{"formula": "corundum (aluminium oxide)", "case": "C replacing O adjacent to an O-site vacancy, charge 0, atom: Al with 4 O at 1.80 to 2.15 Å and 1 C at 1.87 Å, 1.9 Å from the defect", "xc": "r2SCAN", "QTAIM atomic charge of Al in the ground state [e]": 2.42, "change in Al Bader charge relative to the perfect crystal [e]": -0.09}
{"formula": "clean AlN(101̄0)", "case": "surface Al atom (bonded to 3 N, and to Cl of the adsorbate; level with the adsorbate-free surface's top heavy atom) beside reacted SiH2Cl2 (split into ClH2Si (on Al and N) and Cl (on Al)), coverage 1.08 per nm²", "xc": "r²SCAN on r²SCAN+rVV10 geometries", "remark": "other products may be lower", "atoms-in-molecules (AIM) charge on Al in the ground state [e]": 2.41, "Bader charge on core-ionised Al, counting the hole's positive charge [e]": 2.67}